First-principles data

Formula; Symmetry; Case; Theory; Remark; Result
Sc₅SbS₄; No. 71; -; r²SCAN; -; magnetization M 0.0 μ_B/atom
UPaC₂; No. 166; -; r²SCAN; -; bulk modulus K 150 GPa
CoMgO₂; No. 123; -; r²SCAN+U; -; "largest atom-resolved magnetic moment 2.57 Bohr magnetons; spontaneous magnetization 0.00 T; lowest energy among non-FM spin configurations, referenced to FM -89 meV per magnetic atom"
Al11O15N; P1; (1-10) surface; r²SCAN; may be polar; surface energy σ 1.7 J/m2